First-principles data

O at the Σ5 (310)[001] symmetric tilt grain boundary in fcc Cu, interstitial, 2.47 solute atoms per nm² by r2SCAN meta-GGA -> d_min(O-Cu) 1.94 Å, Bader partial charge on the O solute -1.16 e, normal expansion relative to the clean grain boundary 0.20 Å